First-principles data

| compound | space group | theory | remark | energy relative to the composition-weighted average of Zr2Pt2GaAl and Zr2Ir2GaAl in their P-6m2 forms [meV/atom] |
|---|---|---|---|---|
| Zr4IrPt3Ga2Al2 | Imm2 | DFT (r2SCAN) | doubtful: the cell and its end members may not have kept one structure | -0.535 |